First-principles data

ordered Sn0.6Si0.4 (No. 166), neutral vacancy on the Si sublattice (next to 4 Sn), 30-atom simulation cell, Sn-rich chemical potentials
functional: PBE
ΔEf: 0.75 eV

Hf3TiO8 (C222), neutral O vacancy (site 2 of 3), 36-atom cell, from the pure elements
functional: optB86b-vdW
remark: doubtful: it includes the strain energy of another functional's geometry
ΔEf: 7.00 eV

GaAl2As3 (No. 8), neutral vacancy on the As sublattice (site 3 of 6), 36-atom supercell, elemental reference states
functional: LDA
remark: doubtful: it includes the strain energy of another functional's geometry
ΔEf: 3.74 eV

CdZn2O3 (No. 186), neutral vacancy on the O sublattice (next to 1 Cd and 3 Zn), 36-atom supercell, elemental reference states
functional: PBEsol
ΔEf: 3.35 eV